Compound  Symmetry  Case  Method  Remark  Result  measured
cubic Au  Fm-3m  -  DFT (LDA)  -  bulk elastic modulus 193 GPa  bulk modulus 171 GPa (fcc, 298 K, from elastic constants)
monoclinic VNbAl6  C2/m  pressure: 8 GPa  DFT (LDA)  doubtful  density of states within about 0.2 eV of the Fermi energy 0.159 states/eV per atom  -
zinc-blende ZnS  F-43m  [001], [110] shear strain component = +0.75%  hybrid DFT (HSE06)  -  theoretical Eg 3.44 eV  unstrained ZnS (β, F-43m): band gap 3.6 eV (0 K)
hexagonal ordered W0.5Mo0.5N  P6_3/mmc  +3% (0001) biaxial strain  PET-MAD-S 1.6 (machine-learned potential)  -  mean atomic volume 10.5 Å³/atom  -
rhombohedral ZnPbSSe  R3m  -  DFT-PBEsol  without LO-TO splitting  top zone-centre optical mode 213 cm-1  -
CuPt-ordered InP0.5As0.5  R3m  +1% (0001) biaxial strain  DFT-PBEsol  -  unit-cell parameter a 4.264 Å; unit-cell parameter c 20.57 Å; D_calc 5.159 g/cm3; average nearest-neighbour interatomic distance 2.575 Å; shortest bond length from In to its first coordination sphere 2.547 Å; longest In–neighbour distance in the first coordination sphere 2.630 Å  -
tetragonal PbSb2Te4  I-4m2  -  DFT-PBEsol  -  lowest zone-center optical phonon frequency (negative if imaginary) -67.27 cm-1  -
MoSe2  -  isolated sheet  DFT-PBE  -  VBM depth below vacuum 5.32 eV  -
rhombohedral InAlO3  R3  using the ScAlO3 cell parameters  HSEsol  -  theoretical Eg 4.31 eV  -
monoclinic HfPtS4  P2/m  -  GW (G0W0@PBE)  -  theoretical smallest direct gap 1.511 eV  -
monoclinic SbAl3PAs3  Pm  -  DFT-PBEsol  -  D_calc 4.086 g/cm3; average nearest-neighbour interatomic distance 2.458 Å; unit-cell parameter a 6.849 Å; b-axis length 3.962 Å; unit-cell parameter c 6.947 Å; conventional unit-cell parameter β 98.83 degrees  -
cubic CsBiO3  Pm-3m  ε = -2.4% along [001], all other strain components zero  PET-OMat-S (machine-learned potential)  -  total energy per atom referenced to zero strain 5.904 meV per atom; σ (uniaxial, tension positive) -4.791 GPa  -
monoclinic Ti5Mo2C3N4  Cm  +3% biaxial strain parallel to (001), zero out-of-plane strain  DFT-PBEsol  -  theoretical Eg 0.00 eV  -
rhombohedral NaBiS2  R-3m  +0.75% (0001) biaxial strain  DFT-PBEsol  -  unit-cell parameter a 4.042 Å; unit-cell parameter c 20.03 Å; D_calc 5.203 g/cm3; average nearest-neighbour interatomic distance 2.848 Å; shortest bond length from Na to its first coordination sphere 2.915 Å; longest Na–neighbour distance in the first coordination sphere 2.915 Å  -
trigonal MoNbS2Se2  P3m1  -  DFT (r2SCAN)  -  density of states within about 0.2 eV of the Fermi energy 0.452 states/eV per atom  -
CrB-type CaSi  -  -  DFT-PBEsol  -  density of states within about 0.2 eV of the Fermi energy 0.464 states/eV per atom; temperature of fusion (T_fus) 1504 K  melting point 1324 °C, or 1597 K
tetragonal ordered CdS0.5Se0.5  P-4m2  -  SevenNet-0 (machine-learned potential)  -  bulk elastic modulus 47 GPa  -
tetragonal SnSrTi2O6  P4/mmm  -  DFT-PBE  -  lowest zone-center optical phonon frequency (negative if imaginary) -172.9 cm-1; average high-frequency dielectric constant 7.585; long-wavelength index of refraction (isotropic average) 2.754  -
Fe6Ga2C  P4/mmm  -3.6% biaxial strain in the (100) plane, other dimensions held  DFT-PBEsol  -  theoretical Eg 0.00 eV  -
SbVAs2Cl2  P3m1  on the lattice of SbNbAs2Cl2  DFT (LDA)  -  density of states within about 0.2 eV of the Fermi energy 0.714 states/eV per atom; DOS spin polarization near EF 1.05 %; maximum local spin moment 0.329 Bohr magnetons  -
orthorhombic AlSb  Pmmn  +0.8% (100) biaxial strain  DFT-PBE  -  longest Al–neighbour distance in the first coordination sphere 2.912 Å; strain component in the direction normal to (100) -0.829 %  -
monoclinic LaScAl2O6  P2_1/c  -  PBEsol0  -  theoretical Eg 5.99 eV  -
CdZnS2  R3m  -  DFT (LDA)  -  E − E(P3m1) -2.52 meV per atom  -
ZrNb5CN5  P3m1  +3% uniaxial strain along [11-20]  DFT (r2SCAN)  -  average transverse strain -0.676 %  -